compound	space group	case	method	remark	result
hexagonal gallium nitride	-	Ga-site Ca neighboring a missing N atom, charge +1, spin 1/2, about Cs symmetry, nucleus: Ca with 3 N at 2.21 to 2.25 Å, part of the defect, 3.21 Å from the atom with the most spin	r²SCAN on HSE06 geometries	-	⁴³Ca quadrupolar coupling constant C_Q -3.06 MHz; spin-up minus spin-down electron count in the atom's Voronoi cell 0.122 electrons
rhombohedral lanthanum aluminate	-	La-site Bi, with the pure elements as reservoirs	hybrid DFT (HSE06)	a hybrid suits this metal reservoir poorly; not checked against measurements	defect formation energy at mid-gap 7.03 eV; equilibrium charge state for a mid-gap Fermi level 0.00 e; E_f(q = 0, E_F = E_VBM) 7.03 eV; E_f(q = -1, E_F = E_VBM) 11.99 eV; E_f(q = -2, E_F = E_VBM) 17.16 eV
nickel adatom on silver (100)	-	-	r²SCAN+rVV10	-	energy change for site exchange with a surface atom -0.241 eV
Zn₂SnO₄ (P₄₁₂₂) with H replacing 3.12% of the O atoms, i.e. 1.5×10²¹ H atoms per cm³	-	periodic array of neutral dopants, site beside 3 Zn and 1 Sn, at the undoped r2SCAN lattice, site symmetry 1	DFT (r2SCAN)	the same calculation in HSE06 missed its lab check	change in the electron optical mass on including SOC (rigid bands of the undoped host filled with as many electrons) 0.0 %
hydroxylated α-Al₂O₃(0001) surface with 15.3 bridging OH groups per nm²	-	C atom (in C4H10AlO2; bonded to H, O and 2 C) of the adsorbed product of the step O-AlMe(OiPr)* + H2O2 → O-Al(OMe)(OiPr)* + H2O (earlier: AlMe2(OiPr) monomer binds at O-H and loses Me as CH4), coverage 0.73 per nm²	r²SCAN+rVV10	the product may have lower forms	C-H bond distance 1.10 Å; C-O bond distance 1.41 Å; shortest C-C bond distance 1.52 Å; largest bonded C–C distance 1.53 Å; height along the surface normal, measured from the adsorbate-free slab's topmost heavy atom 3.4 Å
dried amorphous SiO₂ substrate with exposed, strained silicon sites and 1.4 × 10¹⁴ free OH groups per cm²	-	C atom (bonded to 2 H, O and C; one of 3 alike) of intact adsorbed (3-aminopropyl)triethoxysilane, coverage 0.69 per nm²	PBEsol ΔSCF on r²SCAN+rVV10 geometries	its lab check passed, but had no case like this; one small patch, and a learned potential made the glass; the surface is metastable, as it has a lower form	C 1s BE (vs. E_vac of the adsorbate-free surface, one-point calibration to experiment) 292.56 eV
initially clean monoclinic ZrO₂(1̄11) with 10.5 HBr per nm² adsorbed	-	1.33 nm² cell	r²SCAN+rVV10	a rebuilt layer, which a real surface needn't reach	mean net atomic charge (Bader) of added H with 1 O neighbors 0.63 e
zinc-blende Ge₀.₅Si₀.₅	F4̄3m, cubic	interstitial P, ordered model, charge +1	HSE06 (partly with r²SCAN force constants) + T-matrix	not checked against measurements; from a small supercell, whose images affect the defect strongly; the real, disordered material conducts heat much less well; rough, as an atom is too loosely held to be harmonic	frequency of the lowest phonon-scattering resonance, sharp or broad, determined from scattering phase shifts 0.67 THz